[AM05] Ga4As2PSb (space group I-4): me* = 0.03 mₑ
[GLLB-SC] BaCaPI (space group R3m): me* = 0.52 mₑ
[r2SCAN+rVV10] SnPb3S8 (space group R-3): me* = 0.69 mₑ
[r2SCAN] Cu4ZrS4 (space group I-42m): me* = 0.82 mₑ
[SCAN+rVV10] Sn3Se2I2 (space group C2/m): me* = 0.30 mₑ
[r2SCAN] Tl3SeCl (space group C2/m): me* = 0.40 mₑ
[TASK] InGaAlP3 (space group P3m1): me* = 0.19 mₑ
[HSE06] Ge6STe5 (space group C2/m) (remark: doubtful): me* = 0.04 mₑ
[AM05] Mg2TaN3 (space group C2/m): me* = 0.38 mₑ
[HSE06] Zn7S3SeTe3 (space group R3m): me* = 0.16 mₑ
[r2SCAN] MgCd2HgTe4 (space group P3m1): me* = 0.08 mₑ
[HLE16] Pb3CdSeTe3 (space group Amm2) (remark: doubtful): me* = 0.34 mₑ